According to r²SCAN-D4//ωB97X-D3(BJ), the gas-phase dissociative ionization e⁻ + RuF2(OH) → RuF2⁺ + OH + 2 e⁻ (remark: not checked against measurements) has a thermochemical threshold Eth(0 K) of 12.89 eV.